First-principles data

Crystal & Symmetry & Functional & 900 K intrinsic carrier concentration [cm^-3] \\
\hline
monoclinic ScSb3S6 & P2_1/m, No. 11 & HSE06 + SOC & 2.6e+16 \\